Calculated properties

## rearranged form of bare monoclinic HfO2(001), recoil ejection of Hf from the surface, kick along the outward normal to the Hf atom, which has 5 Hf-O bonds to the surface and lies 0.92 Å below the highest atom, 1.06 nm² cell at 0 K, one trajectory after a recoil of 15.09 eV
r2SCAN molecular dynamics results
remark: may be off, as the trajectory didn't conserve energy well
local magnetic moment in the atomic spheres of the Hf at 14.41 fs: 0.00 μ_B
local magnetic moment in the atomic spheres of the Hf at 26.91 fs: 0.00 μ_B
local magnetic moment in the atomic spheres of the Hf at 43.64 fs: 0.00 μ_B
local magnetic moment in the atomic spheres of the Hf at 61.62 fs: 0.00 μ_B
local magnetic moment in the atomic spheres of the Hf at 79.62 fs: 0.00 μ_B
local magnetic moment in the atomic spheres of the Hf at 104.89 fs: 0.00 μ_B